CoFeTa4O12 (space group Cmmm) by r2SCAN+U and PBEsol+U => maximum polar-mode LO frequency ω_LO 873 1/cm
Er2SiO4Se (space group Pbcm) by HSE06 => ion-clamped dielectric constant 4.59, index of refraction 2.14, birefringence magnitude 0.025, below-bandgap Fresnel reflectance 0.132, optical polarizability 14.2 Å³ per formula unit
CaSb2F12 (space group C2) by r2SCAN+rVV10 and r2SCAN (remark: signs depend on the cell's orientation) => piezoelectric tensor component e34 -0.02 C m⁻², piezoelectric tensor component e36 0.01 C m⁻²
Gd3(BO3)2F3 (space group C2/c), at 300 K by r²SCAN => lattice thermal conductivity 1.9 W/mK, lattice thermal conductivity κ_l in the absence of isotopic disorder 2.0 W/mK, lattice thermal conductivity at a grain size of 100 nm 1.6 W/mK, lattice thermal diffusivity (D_lat) 0.76 mm²/s, volumetric heat capacity at constant volume 2.57 MJ/(m³ K), heat-capacity-weighted anharmonic linewidth (% of frequency) 3.4
Cr2WF8 (space group P-1), at 300 K by r2SCAN+U => ω at 50% κ_ph accumulation (100 nm grains) 60 1/cm, ω at 90% κ_ph accumulation (100 nm grains) 251 1/cm
Rb2Cu2TiS4 (space group P4_2/mcm), temperature: 600 K by r²SCAN => median mean free path Λ of thermal energy carriers 8.8 nm, median group velocity of heat-carrying phonons 2.1 km/s, median relaxation time τ of the heat carriers 4.4 ps
CuZn2GaSe4 (space group R3m) by r²SCAN => first moment of the normalized copper partial phonon density of states 123 1/cm, first moment of the normalized zinc partial phonon density of states 142 1/cm, first moment of the normalized gallium partial phonon density of states 149 1/cm, first moment of the normalized selenium partial phonon density of states 146 1/cm
AlGeP (space group P3m1) by r²SCAN => specific heat capacity at constant volume c_V (T = 298 K) 0.491 kJ/(kg K)
PtSeS (space group P2_1/m) by r2SCAN+rVV10 => root-mean-square displacement of Pt along one axis at 298 K 0.078 Å, root-mean-square displacement of Se along one axis at 298 K 0.085 Å, root-mean-square displacement of S along one axis at 298 K 0.087 Å
La3MnGaS7 (space group P6_3), temperature: 300 K by r²SCAN => median mean free path Λ of thermal energy carriers 58 nm, median group velocity of heat-carrying phonons 2.4 km/s, median relaxation time τ of the heat carriers 17 ps
AuAlTe2 (space group Cc) by r2SCAN+rVV10 => theoretical electronic band gap E_g in the nonpolar reference state 1.10 eV
CaAl2Sb2O7 (space group R32), temperature: 600 K by r²SCAN => frequency below which phonons contribute 50% of κ_L 49 1/cm, frequency below which phonons contribute 90% of κ_L 154 1/cm
ZrAl4C4 (space group P-3m1) by r²SCAN => root-mean-square displacement of Zr along one axis at 0 K 0.032 Å, root-mean-square displacement of Al along one axis at 0 K 0.045 Å, root-mean-square displacement of C along one axis at 0 K 0.052 Å
Ag2CdO4 (space group I4_1/a), electron carriers by r2SCAN + SOC (remark: The undoped crystal's own electrons and holes change the coefficient by 10 μV/K or more up to 10¹⁹ per cm³ at 900 K, and the second set's often at heavier doping and lower temperature too. Those values hang on the gap, and on giving electrons and holes the same relaxation time. r2SCAN usually makes a gap too narrow. HSE06 gives these bands a gap of 2.15 eV) => 300 K Seebeck coefficient when doped to 1e+18 carriers per cubic centimeter -617 μV K⁻¹, 300 K Seebeck coefficient when doped to 1e+19 carriers per cubic centimeter -419 μV K⁻¹, 300 K Seebeck coefficient when doped to 1e+20 carriers per cubic centimeter -224 μV K⁻¹, 300 K Seebeck coefficient when doped to 1e+21 carriers per cubic centimeter -67 μV K⁻¹
Sc6TeO12 (space group R-3), electron carriers by HSE06 + SOC => 300 K Seebeck coefficient when doped to 1e+18 carriers per cubic centimeter -577 μV K⁻¹, 300 K Seebeck coefficient when doped to 1e+19 carriers per cubic centimeter -380 μV K⁻¹, 300 K Seebeck coefficient when doped to 1e+20 carriers per cubic centimeter -195 μV K⁻¹, 300 K Seebeck coefficient when doped to 1e+21 carriers per cubic centimeter -65 μV K⁻¹
Ca5Al2P6 (space group Pbam) by r²SCAN => maximum polar-mode LO frequency ω_LO 431 1/cm
RbSb2 (space group C2/m), temperature: 600 K by r2SCAN+rVV10 => cubic force at classical thermal amplitudes (% of harmonic) 29, percentage contribution of four-phonon processes to the scattering of heat-carrying phonons 28, coherence contribution to lattice thermal conductivity in percent 20
Hf2Ga (space group I4/mcm) by PBEsol + SOC => (1/ρ)(dρ/dT) at 300 K 0.35 % per K, specific electrical resistance at 77 K 6.9 μΩ-cm, 300 K resistivity of a 8 nm line along the most conductive of the three axes 28 μΩ-cm, current-weighted average electron MFP ⟨ℓ⟩ at 300 K 3.5 nm, Drude relaxation time at 300 K 8.1 fs, electronic heat conductivity λ_e at 300 K by the Wiedemann–Franz–Lorenz law 20 W/mK
La3Ta2N5Se2 (space group I4/mmm) by r²SCAN (remark: has imaginary modes) => ion-clamped dielectric constant 11.1, index of refraction 3.33, birefringence magnitude 0.430, below-bandgap Fresnel reflectance 0.289, optical polarizability 37.4 Å³ per formula unit, maximum polar-mode LO frequency ω_LO 984 1/cm
HfCu2P2 (space group P-3m1) by PBEsol + SOC => a-axis plasma energy 2.7 eV, c-axis plasma frequency 3.2 eV
Sr2CaAlO4F (space group Fmmm) by r²SCAN => Frohlich constant for electrons 2.64, electron polaron binding energy E_p 150 meV, polaron mass for electrons 0.74 m₀, mean LO phonon frequency ω_LO 55 meV
Zn2SiSe4 (space group I-42m) by r²SCAN => powder d_eff 20.4 pm/V, max. d_SHG (all polarizations parallel) 27.9 pm/V, Miller's delta 0.151 pm/V
Ba2Ga2SiO7 (space group P21) by r²SCAN => refractive index n for polarisation along θ = 23° from z, φ = 180° from x 1.757, n_b 1.757, refractive index n for polarisation along θ = 67° from z, φ = 0° from x 1.762
YBiO3 (space group R3c), temperature: 300 K by r²SCAN => intragrain lattice thermal conductivity along a for a grain size of 100 nm 2.5 W/mK, b-axis lattice thermal conductivity of a single 100 nm grain 2.5 W/mK, lattice thermal conductivity along the c axis within a single 100 nm grain 2.4 W/mK